First-principles data

We ran HISS on substitutional Cl at the O site in low-density amorphous InGaZnO₄ (ρ = 5.53 g/cm³) (at an O site originally bonded to Ga at 1.86 Å, Zn at 1.94 Å, In at 2.32 Å, In at 2.40 Å) (remark: a learned potential made the glass; not checked against measurements; one site in one model; a lower form of another sort isn't counted) and found that its energy change on filling the oxygen vacancy from ½Cl₂ (charge 0 before and +1 after, Fermi level at the conduction band edge, negative if favourable) is -1.52 eV and its energy change on filling the oxygen vacancy from ½Cl₂ (charge +2 before and +1 after, Fermi level at the conduction band edge, negative if favourable) is -2.19 eV.